{"compound": "GeBi₂Te₄", "space_group": "R3̄m", "system": "at a pressure of 8 GPa", "measured": "GeBi2Te4 (R-3m) at ambient pressure: band gap 0.18 eV", "method": "rev-vdW-DF2", "calculated band-gap energy [eV]": 0.3}